Simulation summary

Formula & Case & Method & Cr–Sb nearest-neighbour bond length for charge +1 [angstrom] & Chromium displacement from the lattice site in the +1 charge state [angstrom] & Cr–Sb nearest-neighbour bond length for charge 0 [angstrom] & Chromium displacement from the lattice site in the 0 charge state [angstrom] & Cr–Sb nearest-neighbour bond length for charge -1 [angstrom] & Chromium displacement from the lattice site in the -1 charge state [angstrom] \\
\hline
B3 aluminum antimonide & point defect Cr$_\text{Al}$ & HSE06 hybrid DFT & 2.69 & 0.12 & 2.67 & 0.06 & 2.68 & 0.01 \\